Computed values

According to r2SCAN, Sn₂GaIn₆ (C2/m, #12) has a Re εr at 633 nm wavelength of -42 and an ε2 at 633 nm of 23. At the r2SCAN level, EuBO₃ (P-1, #2) shows an effective density of states in the valence band at 300 K of 1.4e+20 cm⁻³, an energy separation to the next valence band of the same spin of 0.16 eV and an absolute VBM↑–VBM↓ separation of 0.58 eV. At the r2SCAN+rVV10 level, Na4LiBr5 (R-3m) shows a me* of 0.34 m_e. At the r2SCAN+rVV10 level, C₁₅H₁₂S₈ (P2₁/c, #14) shows a distance between the nearest carbon and hydrogen atoms of 1.09 Å, a distance between nearest carbon atoms of 1.35 Å and a distance between the nearest carbon and sulfur atoms of 1.55 Å.